First-principles data

Calculations on C₈H₂₃AgN₂O₅ (space group P1̄) with r2SCAN+rVV10 shifted to the HSE06 gap yield a refractive index n (λ → ∞) of 1.59, an electronic dielectric constant of 2.53, a n at 589 nm of 1.61, a Δn (long-wavelength limit) of 0.046, a birefringence at 589 nm of 0.049 and an Abbe number Vd of 56. Calculations on Cs₂Rb₃SrBr₆ (space group C2/m) with r2SCAN+rVV10 yield a volume per atom of 43.0 Å³/atom. With r2SCAN+U, we obtain for Ni3(AsO4)2 (space group P-1) an effective mass of holes in the [110] direction of 4.1 m₀, a hole effective mass at 3° from [11̄0] of 10 m₀ and a hole effective mass mh* at 2° from the (001) normal of 44 m₀. Calculations on TlNpSe₂F (space group P2₁/m) with r2SCAN+rVV10 yield an electric field gradient Vzz at Tl of -2.52 ×10²¹ V/m², a Tl quadrupolar asymmetry parameter ηQ of 0.84, an electric field gradient Vzz at F of 2.93 ×10²¹ V/m² and a F quadrupolar asymmetry parameter ηQ of 0.51. Calculations on Sr₅In₂P₆ (space group Pbam) with r2SCAN+rVV10 shifted to the HSE06 gap yield a refractive index n (λ → ∞) of 2.92, an electronic dielectric constant of 8.55, a n at 589 nm of 3.52, a Δn (long-wavelength limit) of 0.211, a birefringence at 589 nm of 0.574 and a direct absorption onset at α = 1 μm⁻¹ of 1.68 eV. With r2SCAN+rVV10, we obtain for SnGe₄Te₄Se (space group R3m) a formation energy per atom of -0.12 eV per atom. With r²SCAN, we obtain for Mg₄Pt₄Si₃ (space group C2/c) a ρλ along the worst axis of 49.2 ×10⁻¹⁶ Ω m². With r²SCAN, we obtain for ScMg₂Al (space group Cmcm) a calculated electronic band gap of 0.00 eV.